{"formula": "Ni3Sn2Sb2", "sg": "No. 8", "xc": "PBEsol", "electronic DOS in a window of about ±0.2 eV centered on the Fermi energy [states/eV per atom]": 0.411}
{"formula": "L11 PtCu", "case": "+2% biaxial strain in the (0001) plane", "xc": "LDA", "electronic DOS in a window of about ±0.2 eV centered on the Fermi energy [states/eV per atom]": 0.434, "mean Fermi velocity ⟨v_F⟩ [10⁵ m/s]": 7.116, "mean in-plane stress σ_∥ (positive = tensile) [GPa]": 8.274}
{"formula": "TiNbSi4", "sg": "No. 38", "xc": "PBE", "electronic DOS in a window of about ±0.2 eV centered on the Fermi energy [states/eV per atom]": 0.412}
{"formula": "CaTiCd4Sb4", "sg": "No. 10", "case": "+2.4% uniaxial strain along [010]", "xc": "PBEsol", "electronic DOS in a window of about ±0.2 eV centered on the Fermi energy [states/eV per atom]": 0.460, "spin polarisation in the vicinity of the Fermi level [%]": 66.45, "largest single-site spin moment (m_max) [μ_B]": 1.229, "strain energy per atom [meV atom⁻¹]": 1.997, "uniaxial stress (+ tensile, − compressive) [GPa]": 1.079}